Experimentally, CsFePdF6 (cubic, Fd-3m) has a density of 4.51 g/cm³ (X-ray). CsFePdF6 (Imma) was studied in r2SCAN+U, where its mass density equals 4.49 g cm⁻³ and its E_compound − E_competing phases equals -5 meV atom⁻¹. Within DFT-r2SCAN, BaCr2H6 (Cmmm) is found to have a mass density of 3.88 g cm⁻³ and a cohesive energy of the solid of 2.84 eV/atom. PbNi3S2 (R-3m) was studied in DFT-r2SCAN, where its mass density equals 6.59 g cm⁻³, its cohesive energy of the solid equals 3.96 eV/atom and its D(E_F) equals 0.43 per eV per atom. Within DFT-PBE, HoIrAl (Pnma) is found to have a mass density of 11.13 g cm⁻³, an E_compound − E_competing phases of -107 meV atom⁻¹ and a D(E_F) of 0.58 per eV per atom.